Calculated properties

r²SCAN gives Zn4IrCu (I4/mmm) a density of 8.788 g/cm³, a mean distance to the nearest neighbour of 2.524 Å, a lattice constant a of 6.087 Å, a lattice constant c of 5.277 Å and a mean distance from the Zn site to its 15 nearest neighbours of 3.179 Å.
r²SCAN gives CuAuZnSiSe4 (I-4) a density of 6.193 g/cm³, a mean distance to the nearest neighbour of 2.380 Å, a lattice constant a of 5.652 Å, a lattice constant c of 11.25 Å and a mean distance from the Si site to its 4 nearest neighbours of 2.312 Å.
r²SCAN gives Ba2AlTaO6 (Fm-3m) a density of 7.576 g/cm³, a mean distance to the nearest neighbour of 2.147 Å, a lattice constant a of 7.975 Å and a mean distance from Ba to its 12 nearest neighbours of 2.820 Å.
r²SCAN gives NaCuF2 (P63/mmc) a density of 4.529 g/cm³, a mean distance to the nearest neighbour of 2.243 Å, a lattice constant a of 3.089 Å, a lattice constant c of 11.05 Å and a mean distance from the Cu site to its 6 nearest neighbours of 2.283 Å.
r²SCAN predicts that CaAl3Zn (I4mm) has a density of 3.141 g/cm³, a mean distance to the nearest neighbour of 2.666 Å, a lattice constant a of 4.162 Å, a lattice constant c of 11.38 Å and a mean distance from the Al site to its first shell of neighbours of 2.767 Å.
r²SCAN gives monoclinic AlGaO3 (C2/m) a density of 4.781 g/cm³, a mean distance to the nearest neighbour of 1.802 Å, a lattice constant a of 12.11 Å, a lattice constant b of 2.990 Å, a lattice constant c of 5.709 Å and a β of the conventional cell of 103.5 °.
r²SCAN gives MgSnSiO5 (Cc) a density of 4.395 g/cm³, a mean distance to the nearest neighbour of 1.759 Å, a lattice constant a of 6.958 Å, a lattice constant b of 8.304 Å, a lattice constant c of 7.224 Å and a β of the conventional cell of 114.6 °.
PBEsol predicts that SiCO4 (P1) has a density of 2.427 g/cm³, a mean distance to the nearest neighbour of 1.442 Å, a lattice constant a of 4.415 Å, a lattice constant b of 6.114 Å, a lattice constant c of 6.174 Å and a mean distance from Si to its 4 nearest neighbours of 1.637 Å.
r²SCAN+rVV10 predicts that Sn2PbGeSe2Te2 (Pm) has a density of 6.603 g/cm³, a mean distance to the nearest neighbour of 2.759 Å, a lattice constant a of 4.673 Å, a lattice constant b of 4.247 Å, a lattice constant c of 11.79 Å and a β of the conventional cell of 90.34 °.
HSE06 predicts that CdZn2Se2S (Cc) has a density of 5.029 g/cm³, a mean distance to the nearest neighbour of 2.423 Å, a lattice constant a of 7.031 Å, a lattice constant b of 12.22 Å, a lattice constant c of 7.049 Å and a β of the conventional cell of 109.2 °.
HSE06 predicts that CuAgCoBr4 (I-4) has a density of 4.429 g/cm³, a mean distance to the nearest neighbour of 2.479 Å, a lattice constant a of 6.104 Å, a lattice constant c of 11.07 Å, a mean distance from Cu to its 4 nearest neighbours of 2.482 Å and a mean distance from Ag to its 4 nearest neighbours of 2.723 Å.
PBEsol gives Rh4GaAlSn2 (Pmmm) a density of 10.27 g/cm³, a mean distance to the nearest neighbour of 2.698 Å, a lattice constant a of 3.410 Å, a lattice constant b of 4.199 Å, a lattice constant c of 8.424 Å and a mean distance from the Rh site to its 8 nearest neighbours of 2.707 Å.
r²SCAN predicts that Mg4SeTe3 (P-4m2) has a density of 3.654 g/cm³, a mean distance to the nearest neighbour of 2.724 Å, a lattice constant a of 4.490 Å, a lattice constant c of 12.60 Å and a mean distance from the Mg site to its 4 nearest neighbours of 2.744 Å.
r²SCAN predicts that V2CrMoPt8 (Fmmm) (remark: not the ground state; doubtful) has a density of 17.05 g/cm³, a mean distance to the nearest neighbour of 2.706 Å, a lattice constant a of 5.489 Å, a lattice constant b of 7.671 Å, a lattice constant c of 16.75 Å and a mean distance from Mo to its 12 nearest neighbours of 2.749 Å.
r²SCAN predicts that CdInPTe (R3m) has a density of 5.336 g/cm³, a mean distance to the nearest neighbour of 2.620 Å, a lattice constant a of 4.345 Å, a lattice constant c of 22.03 Å and a mean distance from the P site to its 4 nearest neighbours of 2.590 Å.
HSE06 predicts that Hg2Zn3S3Te2 (Cm) has a density of 6.190 g/cm³, a mean distance to the nearest neighbour of 2.457 Å, a lattice constant a of 13.77 Å, a lattice constant b of 4.162 Å, a lattice constant c of 10.21 Å and a β of the conventional cell of 119.5 °.
r²SCAN predicts that ScInN2 (P2/m) has a density of 6.490 g/cm³, a mean distance to the nearest neighbour of 2.267 Å, a lattice constant a of 5.577 Å, a lattice constant b of 3.250 Å, a lattice constant c of 7.955 Å and a β of the conventional cell of 90.65 °.
PBEsol gives Na2CuBi (Cmcm) a density of 5.267 g/cm³, a mean distance to the nearest neighbour of 2.888 Å, a lattice constant a of 9.455 Å, a lattice constant b of 7.682 Å, a lattice constant c of 5.530 Å and a mean distance from the Cu site to its 4 nearest neighbours of 2.672 Å.
PBEsol gives Hg2InAlI4 (P1) a density of 5.962 g/cm³, a mean distance to the nearest neighbour of 2.753 Å, a lattice constant a of 6.714 Å, a lattice constant b of 6.831 Å, a lattice constant c of 7.315 Å and a mean distance from the I site to its first shell of neighbours of 2.548 Å.
r²SCAN predicts that YRhPtAu (Pmmm) has a density of 13.89 g/cm³, a mean distance to the nearest neighbour of 2.878 Å, a lattice constant a of 3.990 Å, a lattice constant b of 4.149 Å, a lattice constant c of 4.215 Å and a mean distance from the Y site to its 12 nearest neighbours of 2.913 Å.
PBEsol predicts that Cr2CSn (P63/mmc) has a density of 7.783 g/cm³, a mean distance to the nearest neighbour of 2.193 Å, a lattice constant a of 3.056 Å, a lattice constant c of 12.39 Å and a mean distance from the Cr site to its 3 nearest neighbours of 1.990 Å.
r²SCAN predicts that Sc2Te (P63mc) has a density of 4.556 g/cm³, a mean distance to the nearest neighbour of 2.903 Å, a lattice constant a of 3.814 Å, a lattice constant c of 12.59 Å and a mean distance from the Te site to its 6 nearest neighbours of 2.904 Å.
r²SCAN predicts that Mg2Sc3AlO8 (R-3m) has a density of 3.533 g/cm³, a mean distance to the nearest neighbour of 1.988 Å, a lattice constant a of 6.126 Å, a lattice constant c of 14.68 Å, a mean distance from Al to its 6 nearest neighbours of 1.973 Å and a mean distance from Sc to its 6 nearest neighbours of 2.101 Å.
HSE06 gives NaAgMgSiTe4 (I-4) a density of 4.362 g/cm³, a mean distance to the nearest neighbour of 2.662 Å, a lattice constant a of 6.834 Å, a lattice constant c of 11.31 Å and a mean distance from the Mg site to its 4 nearest neighbours of 2.807 Å.